Formula & Symmetry & Theory & R2SCAN gap with the coupling [eV] & experiment \\
\hline
VF₅ & #19 & r2SCAN+SOC & 3.45 & - \\
ReSbO₂F₈ & #14 & r2SCAN+SOC & 4.21 & - \\
Rb₃BaMg₂Cl₉ & #164 & r2SCAN+SOC & 5.30 & - \\
BaWN3 & P1 & r2SCAN+SOC & 1.10 & - \\
Cs₂UF₈ & #44 & r2SCAN+SOC & 2.73 & - \\
Ba₆Mg₁₁F₃₄ & #2 & r2SCAN+SOC & 7.74 & - \\
Ca₃ZnO₄ & #65 & r2SCAN+SOC & 3.68 & - \\
Ca2MgSb2 & Cmc21 & r2SCAN+SOC & 0.70 & - \\
C₁₃H₁₇NO₄S & #4 & r2SCAN+SOC & 4.44 & - \\
Bi₂Te₃ & #62 & r2SCAN+SOC & 0.25 & Bi2Te3 (R-3m): band gap 0.15 eV (0 K) \\
C₁₂H₁₈ClNO₂ & #4 & r2SCAN+SOC & 4.43 & - \\
Zn₂HfF₈ & #12 & r2SCAN+SOC & 5.47 & - \\